Simulation summary

## CCHCHCC adsorbed on Si/Ti-terminated Ti5Si3(0001)
rev-vdW-DF2 results
closest C(ads)–Ti(surf) contact: 1.98 Å
closest C(ads)–Si(surf) contact: 2.04 Å
maximum C-C bond length within the adsorbate: 1.45 Å
longest C-H bond length in the adsorbate: 1.10 Å